| compound | space group | case | theory | remark | result |
|---|---|---|---|---|---|
| 3C-SiC | F-43m, No. 216 | Ni in an interstitial position (Ni_i) | DD-RSH-CAM | a lower state may be missing; this method missed its lab check on levels | ZPL for capture of a valence-band hole (initial charge state 0) 1.68 eV; E_rel (h⁺ capture at q = 0) 0.45 eV; average vibrational quantum for hole capture by a center of charge 0 92 meV; Huang–Rhys factor (lower bound) for hole capture in the 0 charge state 4.9; classical barrier ΔEb for non-radiative hole capture in the 0 charge state 0.83 eV; Eem (radiative h⁺ capture, initial charge 0) 1.22 eV |
| AlAs | - | substitutional P on the Al site (PAl) | r²SCAN with HSE06 band edges | - | ZPL for capture of a valence-band hole (initial charge state 0) 1.23 eV; E_rel (h⁺ capture at q = 0) 0.20 eV; average vibrational quantum for hole capture by a center of charge 0 35 meV; Huang–Rhys factor (lower bound) for hole capture in the 0 charge state 5.7; classical barrier ΔEb for non-radiative hole capture in the 0 charge state 1.28 eV; 300 K emission peak width (FWHM) for capture of a VBM hole by the 0 charge state 0.26 eV |
| Al3YN4 | Cm, No. 8 | substitutional Ti on the Al site (TiAl), atomically ordered alloy, substitution at the 2a Wyckoff site, 4 neighbouring N atoms, average site–N distance 1.95 Å | HSE06 | this method missed its lab check on levels | ZPL for capture of a valence-band hole (initial charge state 0) 2.96 eV; E_rel (h⁺ capture at q = 0) 0.84 eV; average vibrational quantum for hole capture by a center of charge 0 80 meV; Huang–Rhys factor (lower bound) for hole capture in the 0 charge state 10.5; classical barrier ΔEb for non-radiative hole capture in the 0 charge state 1.34 eV; Eem (radiative h⁺ capture, initial charge 0) 2.12 eV |
| wurtzite BeO | P6_3mc, No. 186 | substitutional N on the O site (NO) | r²SCAN with HSE06 band edges | this method missed its lab check on levels | no-phonon line energy for electron trapping by the defect in charge state 0 6.72 eV; dFC (electron capture, initial charge state 0) 1.47 eV; avg. phonon energy (e⁻ capture at q = 0) 108 meV; Huang–Rhys factor (lower bound) for electron capture in the 0 charge state 13.6; classical energy barrier to non-radiative electron capture by the defect in charge state 0 4.72 eV; full width at half maximum of the emission band at 300 K for electron capture at charge 0 0.95 eV |
| ordered Hf0.5Zr0.5O2 | Cmmm, No. 65 | substitutional W on the Zr site (WZr) | r²SCAN with HSE06 band edges | - | ZPL for capture of a valence-band hole (initial charge state +1) 3.05 eV; E_rel (h⁺ capture at q = +1) 1.14 eV; average vibrational quantum for hole capture by a center of charge +1 80 meV; Huang–Rhys factor (lower bound) for hole capture in the +1 charge state 14.3; classical barrier ΔEb for non-radiative hole capture in the +1 charge state 0.79 eV; 300 K emission peak width (FWHM) for capture of a VBM hole by the +1 charge state 0.75 eV |
| GaN | - | substitutional Si on the N site (SiN) | DD-RSH-CAM | this method missed its lab check on levels | ZPL for capture of a valence-band hole (initial charge state -1) 2.14 eV; E_rel (h⁺ capture at q = -1) 0.51 eV; average vibrational quantum for hole capture by a center of charge -1 64 meV; Huang–Rhys factor (lower bound) for hole capture in the -1 charge state 7.9; classical barrier ΔEb for non-radiative hole capture in the -1 charge state 1.31 eV; Eem (radiative h⁺ capture, initial charge -1) 1.63 eV |
| hexagonal La2O3 | P-3m1 | interstitial K | r²SCAN with HSE06 band edges | a lower state may be missing | ZPL for capture of a valence-band hole (initial charge state 0) 4.96 eV; E_rel (h⁺ capture at q = 0) 0.73 eV; average vibrational quantum for hole capture by a center of charge 0 50 meV; Huang–Rhys factor (lower bound) for hole capture in the 0 charge state 14.5; classical barrier ΔEb for non-radiative hole capture in the 0 charge state 6.15 eV; 300 K emission peak width (FWHM) for capture of a VBM hole by the 0 charge state 0.52 eV |
| B4C | Cm | interstitial W | HSE06 | a lower state may be missing; a charge may not be stable; this method missed its lab check on levels | no-phonon line energy for electron trapping by the defect in charge state +1 2.23 eV; dFC (electron capture, initial charge state +1) 0.14 eV; avg. phonon energy (e⁻ capture at q = +1) 93 meV; Huang–Rhys factor (lower bound) for electron capture in the +1 charge state 1.5; classical energy barrier to non-radiative electron capture by the defect in charge state +1 7.71 eV; luminescence peak if a centre of charge +1 captures an electron radiatively 2.08 eV |
| zinc-blende BN | - | substitutional H on the N site (HN) | DD-RSH-CAM | - | ZPL for capture of a valence-band hole (initial charge state +1) 3.66 eV; E_rel (h⁺ capture at q = +1) 0.98 eV; average vibrational quantum for hole capture by a center of charge +1 170 meV; Huang–Rhys factor (lower bound) for hole capture in the +1 charge state 5.7; classical barrier ΔEb for non-radiative hole capture in the +1 charge state 1.84 eV; Eem (radiative h⁺ capture, initial charge +1) 2.68 eV |
| 2H-MoS2 | - | substitutional Ce on the Mo site (CeMo) | DD-RSH-CAM | not checked against measurements | no-phonon line energy for electron trapping by the defect in charge state -1 0.76 eV; dFC (electron capture, initial charge state -1) 0.02 eV; luminescence peak if a centre of charge -1 captures an electron radiatively 0.74 eV; full width at half maximum of the emission band at 300 K for electron capture at charge -1 0.08 eV |
| ζ-Nb2O5 | - | Mo in an interstitial position (Mo_i) | HSE06 | a lower state may be missing; the guest may have taken a host atom's site; an unsure finite-size correction; this method missed its lab check on levels | no-phonon line energy for electron trapping by the defect in charge state +6 2.38 eV; dFC (electron capture, initial charge state +6) 1.16 eV; luminescence peak if a centre of charge +6 captures an electron radiatively 1.22 eV; full width at half maximum of the emission band at 300 K for electron capture at charge +6 0.72 eV |
| α-quartz GeO2 | - | substitutional Sb on the Ge site (SbGe) | r²SCAN with HSE06 band edges | this method missed its lab check on levels | ZPL for capture of a valence-band hole (initial charge state -1) 3.82 eV; E_rel (h⁺ capture at q = -1) 2.09 eV; average vibrational quantum for hole capture by a center of charge -1 30 meV; Huang–Rhys factor (lower bound) for hole capture in the -1 charge state 69.5; classical barrier ΔEb for non-radiative hole capture in the -1 charge state 0.36 eV; 300 K emission peak width (FWHM) for capture of a VBM hole by the -1 charge state 0.82 eV |
| 2H-WSe2 | - | substitutional Ca on the W site (CaW) | r²SCAN+rVV10 with HSE06 band edges | - | ZPL for capture of a valence-band hole (initial charge state -2) 1.05 eV; E_rel (h⁺ capture at q = -2) 0.04 eV; 300 K emission peak width (FWHM) for capture of a VBM hole by the -2 charge state 0.11 eV |
| zircon-type HfSiO4 | - | B in an interstitial position (B_i) | HSE06 | a lower state may be missing; a charge may not be stable; this method missed its lab check on levels | ZPL for capture of a valence-band hole (initial charge state -2) 5.87 eV; E_rel (h⁺ capture at q = -2) 1.55 eV; Eem (radiative h⁺ capture, initial charge -2) 4.32 eV; 300 K emission peak width (FWHM) for capture of a VBM hole by the -2 charge state 0.83 eV |
| WO3 | P2_1/c, No. 14 | substitutional Ge on the W site (GeW) | DD-RSH-CAM | - | no-phonon line energy for electron trapping by the defect in charge state +3 2.10 eV; dFC (electron capture, initial charge state +3) 1.62 eV; avg. phonon energy (e⁻ capture at q = +3) 103 meV; classical energy barrier to non-radiative electron capture by the defect in charge state +3 0.04 eV |
| zinc-blende GeSi | F-43m | Gd on Ge's site | r²SCAN with HSE06 band edges | not converged with the cell's size; a charge may not be stable; this method missed its lab check on levels | no-phonon line energy for electron trapping by the defect in charge state 0 0.71 eV; dFC (electron capture, initial charge state 0) 0.19 eV; avg. phonon energy (e⁻ capture at q = 0) 22 meV; Huang–Rhys factor (lower bound) for electron capture in the 0 charge state 8.8; classical energy barrier to non-radiative electron capture by the defect in charge state 0 0.34 eV; full width at half maximum of the emission band at 300 K for electron capture at charge 0 0.24 eV |